HSE06-D3(BJ)//r2SCAN+rVV10 run on SiO₂(101) (α-cristobalite) with 4.9 F nm⁻², ligand transfer F* + AlH(CH3)2 → H* + AlF(CH3)2, which hands H to a top Si atom (originally bonded to 3 O and 1 F), 1.63 nm² cell (remark: not checked against measurements) finished: pre-reaction adsorption energy, negative for a bound state = -0.55 eV, E_rxn, isolated reactants to isolated products = -0.51 eV, ΔE_rxn (separated reactants → adsorbed products, before desorption) = -1.04 eV, desorption energy of the product molecule = 0.53 eV